Calculated properties

r²SCAN predicts that Ti₂NiSr₆NaO₁₂ (R32) has an atomic volume of 13.7 Å³ per atom.
r²SCAN gives GaNaTe₂ (I4/mcm) an atomic volume of 29.1 Å³ per atom.
r²SCAN+U gives VTi₂O₆ (P2₁/c) an atomic volume of 10.2 Å³ per atom.
r²SCAN+U predicts that BaNiInO4 (Cc) has an atomic volume of 13.2 Å³ per atom.
r²SCAN gives Sr2LaScO5 (C2/m) an atomic volume of 15.6 Å³ per atom.
r²SCAN predicts that Al₂AuPd₈ (C2/m) has an atomic volume of 14.9 Å³ per atom.
r²SCAN predicts that CuLa₂SrO₅ (Pnnm) has an atomic volume of 15.9 Å³ per atom.
r²SCAN+U predicts that ScNi₂ErO₅ (P-1) has an atomic volume of 10.6 Å³ per atom.